Calculated properties

vdW-DF-cx run on NbTaTe [P4mm] finished: ΔEf = -0.22 eV atom⁻¹
MS2 run on PbCu2As2 [I-42d] finished: ΔEf = 0.27 eV atom⁻¹
SOGGA11 run on Al5NiCoTa [Pmm2] finished: ΔEf = -0.35 eV atom⁻¹
SevenNet-l3i5 (machine-learned potential) run on La2YAu3O6 [C2/m] finished: ΔEf = -2.21 eV atom⁻¹
r2SCAN+SOC run on ordered Sr0.2Ca0.8Ag [P4/mmm] (remark: doubtful: it includes the strain energy of another functional's geometry) finished: ΔEf = -0.27 eV atom⁻¹
DFT-HSE06 run on AlZnPd2Sr [I-4m2] finished: ΔEf = -0.71 eV atom⁻¹
DFT-HSE06 run on SnSr2H8 [C2/m] (remark: doubtful: it includes the strain energy of another functional's geometry) finished: ΔEf = -0.13 eV atom⁻¹
DFT-PBEsol run on Li2CsBr3 [P-4m2] finished: ΔEf = -1.73 eV atom⁻¹
optB86b-vdW run on SnOs2Zr [Fm-3m] finished: ΔEf = -0.27 eV atom⁻¹
WC run on TaRuPb2O6 [P4/mmm] finished: ΔEf = -1.66 eV atom⁻¹
DFT (LDA) run on Pd2CoW2Si4 [P3m1] finished: ΔEf = 0.04 eV atom⁻¹
MS2 run on C12H18Cd2Cl4N6Se2 [P-1] (remark: doubtful: it includes the strain energy of another functional's geometry) finished: ΔEf = -0.22 eV atom⁻¹
DFT-HSE06 run on Mo2ZrSe4Te2 [P3m1] (remark: doubtful: it includes the strain energy of another functional's geometry) finished: ΔEf = -0.57 eV atom⁻¹
PBEsol+D3(BJ) run on ordered In0.25Al0.75Se [P6_3mc] finished: ΔEf = -0.54 eV atom⁻¹
r2SCAN+rVV10 run on SnS [Pmn21] (remark: doubtful: it relaxed to a cell whose proportions differ from the given one's by over 8%) finished: ΔEf = -0.52 eV atom⁻¹; vs lab value: SnS (Pnma): formation enthalpy -100 kJ/mol, or -0.518 eV/atom (298 K)
r2SCAN+D4 run on CO2 [P42/mnm], started as P42/mnm finished: ΔEf = -1.40 eV atom⁻¹
RPA@r2SCAN run on GaTi4C2S [P-6m2] finished: ΔEf = -1.09 eV atom⁻¹
DFT-r2SCAN run on Cd3Se2Te [P2/m] finished: ΔEf = -0.54 eV atom⁻¹
r2SCAN-L run on ordered Ag2Si0.5Ge0.5SeTe2 [Cm] (remark: doubtful: it includes the strain energy of another functional's geometry) finished: ΔEf = -0.12 eV atom⁻¹
HSE06+D3(BJ) run on FeV2S6 [C2/m] (remark: doubtful: it includes the strain energy of another functional's geometry) finished: ΔEf = -0.77 eV atom⁻¹
rev-vdW-DF2 run on MnFe [P-3m1] (remark: doubtful: it includes the strain energy of another functional's geometry) finished: ΔEf = 0.03 eV atom⁻¹
DFT-PBEsol run on SnCo2Sc [Pm-3m] finished: ΔEf = -0.30 eV atom⁻¹
DFT-PBEsol run on Cd4GeTe5 [R-3m] finished: ΔEf = -0.24 eV atom⁻¹
DFT (LDA) run on TiNbO4 [I-4m2] (remark: doubtful: it includes the strain energy of another functional's geometry) finished: ΔEf = -3.13 eV atom⁻¹
SG4 run on Al3Ga4SbAs6 [R3m] finished: ΔEf = -0.25 eV atom⁻¹
vdW-DF-C09 run on TaZrHfTe6 [Cm] (remark: doubtful: it includes the strain energy of another functional's geometry) finished: ΔEf = -0.65 eV atom⁻¹
MACE-MPA-0 (machine-learned potential) run on Co2RuSi4 [R-3m] finished: ΔEf = -0.38 eV atom⁻¹
optB88-vdW run on AlZn2Zr5 [I4/mmm] (remark: doubtful: it includes the strain energy of another functional's geometry) finished: ΔEf = -0.29 eV atom⁻¹
RPA@r2SCAN run on zinc-blende SnTe finished: ΔEf = 0.14 eV atom⁻¹; vs lab value: SnTe (Fm-3m): formation enthalpy -60.67 kJ/mol
DFT-PBEsol run on ZnLiSeH [R-3m] finished: ΔEf = -0.56 eV atom⁻¹
WC run on Ni2VSi2 [I4/mmm] finished: ΔEf = -0.44 eV atom⁻¹
DFT (LDA) run on Y3Rh2PtIn3 [P-62m] (remark: doubtful: it includes the strain energy of another functional's geometry) finished: ΔEf = -0.85 eV atom⁻¹